evGW@r²SCAN run on monoclinic Ca6 O2 Se3 in No. 12 finished: computed smallest direct gap = 2.048 eV
r2SCAN meta-GGA run on cubic Ga1 Nb1 Pt1 in No. 216 finished: volume = 18.2 Å³ per atom
DFT-LDA run on trigonal Pb3 S4 Se2 Sn3 in No. 156 finished: formation energy = -0.56 eV per atom
PET-MAD-S 1.6 (machine-learned potential) run on cubic Li3Bi in No. 225 finished: volume = 18.8 Å³ per atom